We ran r2SCAN+rVV10 on tetragonal BaWO$_4$ (112) with a hexagonal Sr (10$\bar{1}$0) overlayer, fit 3 and found that its shortest interfacial contact distance is 2.46 Å and its interface dipole is 0.239 eV. We ran r2SCAN+rVV10 on two-layer Sr$_2$CoO$_2$Br$_2$ and found that its work of separation is 0.347 J/m², its interlayer shear stiffness is 42.7 GPa/nm and its van der Waals gap (nucleus to nucleus) is 2.41 Å. When Os (0001)/ZrSiO$_4$ (101) is calculated with r2SCAN+rVV10 (remark: this method failed a lab check: a work of adhesion's change between two substrates), the work of separation is 1.14 J/m², the work of adhesion (limited to the metal's work of cohesion) is 1.14 J/m² and the equilibrium contact angle is 133 °. We ran r2SCAN+rVV10 on tetragonal CuInSe$_2$ (101) with a hexagonal AgCoO$_2$ (10$\bar{1}$2) overlayer and found that its work of separation is 1.22 J/m², its shortest interfacial contact distance is 1.84 Å and its interface dipole is 0.302 eV.